Calculated properties

Q: What does mBEEF give for a neutral vacancy on the S sublattice (VS) (site 3 of 4) in ZrSn4S4Se6 (space group P3m1) (calculated in a cell of 45 atoms)?
A: The theoretical maximum bandgap in the neighbourhood of the Fermi energy is 0.894 eV and the theoretical electronic gap between occupied and empty levels is 0.894 eV.

Task: estimate the r²SCAN result for a neutral As-on-Ti antisite defect (AsTi) in ordered Zr0.5Ti0.5AsTe (space group Imm2) (calculated in a cell of 30 atoms).
Answer: D(E) averaged from about 0.4 eV below to about 0.4 eV above EF 0.311 states/eV per atom

Task: estimate the vdW-DF3-opt2 result for a neutral native Ga interstitial (Ga_i) in In3Ga2Al2As7 (space group P1) (supercell size: 28 atoms, reference: pure elements) (remark: doubtful: it includes the strain energy of another functional's geometry).
Answer: formation enthalpy 2.33 eV

Q: What does r2SCAN+rVV10 give for Y-site La (LaY) in YMnNi4 (space group F-43m) (1 in every 4 substituted)?
A: The D(E) averaged from about 0.4 eV below to about 0.4 eV above EF is 0.702 states/eV per atom, the spin polarization P close to the Fermi level is -50.20 %, the total magnetic moment per cell is 22.6 μ_B and the largest single-site spin moment (m_max) is 4.209 μ_B.

Q: What does r²SCAN give for a neutral Al-on-Ti antisite defect (AlTi) in TiNbCo4Al2 (space group P-4m2) (calculated in a cell of 32 atoms)?
A: The D(E) averaged from about 0.4 eV below to about 0.4 eV above EF is 0.723 states/eV per atom.

Q: What does GGA-PBEsol give for the (100) surface of InGaTe3 (space group C2) (6.4 Å film)?
A: The conduction band minimum below the vacuum level is 4.75 eV.

Task: estimate the r2SCAN+SOC result for the (11-20) Rh3Cu surface (space group P-6m2) (4.0 Å thick) (remark: doubtful: it includes the strain energy of another functional's geometry).
Answer: surface energy σ 2.32 J m⁻²

Q: What does r²SCAN give for F-site Cl (ClF) (3-fold site) in BaZrF6 (barium hexafluorozirconate) (space group Cmme) (1 in every 24 substituted)?
A: The theoretical maximum bandgap in the neighbourhood of the Fermi energy is 5.608 eV and the theoretical electronic gap between occupied and empty levels is 5.608 eV.

Task: estimate the r²SCAN result for the (110) ordered PbS0.6Se0.4 surface (space group I4/mmm) (9.0 Å thick).
Answer: surface energy σ 0.29 J m⁻²

Task: estimate the HISS result for Ba2Sr7 (space group P-3m1).
Answer: D(E) averaged from about 0.4 eV below to about 0.4 eV above EF 1.296 states/eV per atom

Q: What does rMS-RPBEl give for Sn substituting for Ge in TaGe (space group P213) (1 in 16) (remark: doubtful: it includes the strain energy of another functional's geometry)?
A: The substitution energy is 0.93 eV.

Q: What does B3PW91 give for Sr substituting for Rb (10-fold site) in Rb4SSe (space group R-3m) (1 in 16) (remark: doubtful: the k-mesh, or the interpolation on it, may be too coarse)?
A: The theoretical maximum bandgap in the neighbourhood of the Fermi energy is 2.014 eV.